DFT results

1. BeB2Se4 (space group I-4, No. 82): r²SCAN heat of formation -0.36 eV/atom
2. K2BeGeSe4 (space group I-42m, No. 121): r2SCAN+rVV10 cell volume per atom 24.4 Å3/atom
3. LiSr2AgAs2 (space group P-6m2, No. 187): r2SCAN+rVV10 theoretical E_gap 0.70 eV
4. SrS4O13 (space group P1): r²SCAN crystallographic density Dx 2.42 g cm⁻³, energy above the convex hull of competing phases 28 meV atom⁻¹, cohesive energy 4.38 eV/atom
5. NbBO4 (space group I41/amd, No. 141): r2SCAN+D4 crystallographic density Dx 5.26 g cm⁻³, energy above the convex hull of competing phases -61 meV atom⁻¹ [lab value: density = 5.27 g/cm³ (zircon type, X-ray density)]
6. Sr2SBr2 (space group P-3m1, No. 164): PBEsol's bands and phonons, by Fröhlich's formula Fröhlich α (greater of the electron and hole values) 3.4
7. BaYAgO3 (space group C2/m, No. 12): HSE theoretical smallest valence-to-conduction band separation at the same k-point 2.11 eV
8. HgAs2O6 (space group P63/mcm, No. 193): r2SCAN+rVV10 heat of formation -1.20 eV/atom
9. anatase TiO2 (space group I41/amd): DD-r2SCANH minimum direct energy gap less the fundamental gap with the dielectric-dependent hybrid DD-r²SCANH 0.35 eV
10. LaRu2Ga2H (space group P4/mmm): r²SCAN cell volume per atom 15.7 Å3/atom
11. MoMnB2 (space group Amm2, No. 38): r²SCAN highest magnetic moment on any atom 2.66 Bohr magnetons, volume magnetization μ0M 0.00 T, absolute DOS spin polarization at EF 0.0 %, energy change from FM to the most stable non-FM ordering -45 meV per magnetic atom
12. Ge2ClF3 (space group P-3m1, No. 164): r2SCAN+rVV10 theoretical smallest valence-to-conduction band separation at the same k-point 3.26 eV
13. CsRb3Ta4O12 (space group R3m, No. 160): r²SCAN cell volume per atom 13.6 Å3/atom
14. Y6Se5 (space group C2/m, No. 12): r²SCAN energy width of the hyperbolic regime 0.00 eV, chroma √(a*² + b*²) 21, color coordinate L* 80, a* (CIE 1976 L*a*b*) 2, b* 21, plasma energy (minimum over polarisation directions) 2.53 eV
15. HfSb (space group P213): r²SCAN heat of formation -0.61 eV/atom
16. Zr7Sn (space group P4/mmm, No. 123): DFT-LDA cell volume per atom 21.4 Å3/atom